First-principles data

At the DFT (PBEsol) level, cubic double perovskite barium zinc tungstate (at 2 GPa) shows a lowest Γ-point phonon frequency excluding acoustic modes (imaginary reported as negative) of 104.8 cm^-1, an average lattice thermal conductivity at 300 K of 4.515 W/mK and a mean phonon thermal conductivity κ_ph at 300 K, excluding phonon-isotope scattering of 4.543 W/mK.